Calculated properties

crystal  symmetry  case  experimental value  method  remark  result
PbSe  Pm-3m  at 2 GPa  -  SCAN  -  average v<sub>F</sub> 4.985 10⁵ m/s
Ir<sub>3</sub>NiSi<sub>2</sub>  Fmmm, no. 69  -  -  r2SCAN meta-GGA  -  V/N 14.3 Å³/atom
MoRhCu<sub>4</sub>  F-43m, no. 216  -  -  SevenNet-l3i5 (machine-learned potential)  -  Voigt–Reuss–Hill shear modulus 72.56 GPa; modulus of elasticity (Hill average) 193.8 GPa; elastic stiffness coefficient c<sub>11</sub> 297.8 GPa; elastic stiffness coefficient c<sub>12</sub> 144.8 GPa; elastic stiffness coefficient c<sub>44</sub> 70.04 GPa; isotropic Poisson ratio (VRH) 0.335
B19 MoRh  Pmma  -  -  v2-sregTM  -  DOS within ~0.2 eV of E<sub>F</sub> 0.808 states/eV per atom; average v<sub>F</sub> 5.024 10⁵ m/s
SnTe<sub>3</sub>  P4/nmm, no. 129  -  -  r2SCAN meta-GGA  -  ρ 6.462 g cm⁻³; average nearest-neighbor distance ⟨d<sub>NN</sub>⟩ 3.096 Å; lattice constant a 4.429 Å; c-axis lattice parameter 13.14 Å; average Sn-site bond length (6 nearest neighbors) 3.133 Å
Sr<sub>2</sub>RuZnO<sub>6</sub>  I4/m, no. 87  -  -  DFT (PBEsol)  -  net magnetization 0.20 μ_B/atom
HgMnBr<sub>6</sub>  C2/m, no. 12  -  -  SCAN+rVV10  -  net magnetization 0.38 μ_B/atom
Sr<sub>4</sub>GaSi<sub>3</sub>  Pmm2, no. 25  -  -  N12  -  DOS within ~0.2 eV of E<sub>F</sub> 0.418 states/eV per atom
InGa<sub>4</sub>N<sub>4</sub>Sb  Cm, no. 8  -  -  r2SCAN meta-GGA  -  ρ 6.429 g cm⁻³; average nearest-neighbor distance ⟨d<sub>NN</sub>⟩ 2.039 Å; lattice constant a 11.92 Å; b lattice parameter 3.279 Å; c-axis lattice parameter 8.818 Å; lattice angle β of the conventional cell 121.0 °
C<sub>2</sub>H<sub>10</sub>N<sub>2</sub>O<sub>5</sub>  P2<sub>1</sub>2<sub>1</sub>2, no. 18  +0.8% (100) biaxial strain  -  HSE06+D3  -  calculated E<sub>g</sub> 5.14 eV
CrAl  Fd-3m  +1.5% biaxial strain in the (110) plane  -  rMS-RPBEl  -  V/N 14.1 Å³/atom
La<sub>2</sub>Rh<sub>4</sub>FeSb<sub>3</sub>  P-4m2, no. 115  fixed La<sub>2</sub>Rh<sub>4</sub>FeAs<sub>3</sub> cell  -  HSE03  -  net magnetization 0.32 μ_B/atom
Hg<sub>2</sub>STe  Pmc2<sub>1</sub>, no. 26  fixed Cd<sub>2</sub>STe cell  -  PET-OMat-S (machine-learned potential)  -  bulk elastic modulus 45 GPa
Ta<sub>2</sub>Re  I4/mmm, no. 139  -  -  HSE06 hybrid DFT  -  elastic stiffness coefficient c<sub>13</sub> 166.6 GPa; elastic stiffness coefficient c<sub>33</sub> 435.2 GPa; elastic stiffness coefficient c<sub>44</sub> 144.6 GPa; isotropic Poisson ratio (VRH) 0.266; polycrystalline longitudinal elastic wave velocity v<sub>l</sub> 5.085 km s⁻¹; transverse acoustic velocity v<sub>T</sub> in polycrystalline form 2.872 km s⁻¹
Li<sub>2</sub>GeO<sub>3</sub>  Cc, no. 9  -  -  SevenNet-l3i5 (machine-learned potential)  -  lowest optical phonon frequency at Γ (imaginary shown as negative) 127.7 cm⁻¹
Pt<sub>4</sub>Al<sub>5</sub>Ge  Cmmm, no. 65  fixed Ru<sub>4</sub>Al<sub>5</sub>Ge cell  -  r2SCAN meta-GGA  -  DOS within ~0.2 eV of E<sub>F</sub> 0.243 states/eV per atom
Mo3Te4  R-3  +1.6% biaxial strain in the (11-20) plane  unstrained Mo3Te4 (hR15, R-3): band gap 0 eV (a metal, no gap)  WC  -  calculated E<sub>g</sub> 0.00 eV
PbClI  Pnma, no. 62  -  -  GW (G0W0 from PBE)  -  calculated lowest direct band-gap energy E<sub>dir</sub> 3.565 eV
VMn<sub>2</sub>Sn  P4/mmm, no. 123  -  -  DFT (PBEsol)  doubtful  DOS within ~0.2 eV of E<sub>F</sub> 0.716 states/eV per atom; average v<sub>F</sub> 2.774 10⁵ m/s; DOS spin polarization near E<sub>F</sub> -12.72 %; maximum local spin moment 1.916 μB
SbSeBr  P63mc  -  -  rev-vdW-DF2  -  V/N 29.9 Å³/atom
Hf3Sn  Pm-3n  -  -  r2SCAN meta-GGA  -  formation energy -0.24 eV per atom
Cs<sub>4</sub>Mg<sub>2</sub>Cd<sub>2</sub>Sb<sub>3</sub>As  Fmm2, no. 42  -  -  r2SCAN meta-GGA  -  conduction-band effective mass 0.20 m_e
Zn<sub>3</sub>S<sub>2</sub>Te  P6<sub>3</sub>mc, no. 186  -  -  DFT (PBEsol)  doubtful: the gap is so narrow that the bands may be inverted  orientationally averaged effective hole mass (harmonic average) 0.283 m_e
BeZrIrAl  F-43m, no. 216  -  -  HSEsol  -  V/N 14.6 Å³/atom